First-principles data

When NbMo5W2 (P-4m2) is calculated with hybrid DFT (HSE06) (remark: doubtful), the alloy formation enthalpy from the Pm-3n parent compounds Nb$_{3}$W and Mo$_{3}$W is -34.93 meV atom⁻¹.

When NbMo$_{2}$W (Ama2) is calculated with vdW-DF3-opt1 (remark: doubtful: it includes the strain energy of another functional's geometry), the alloy formation enthalpy from the Pm-3n parent compounds Nb$_{3}$W and Mo$_{3}$W is -26.00 meV atom⁻¹.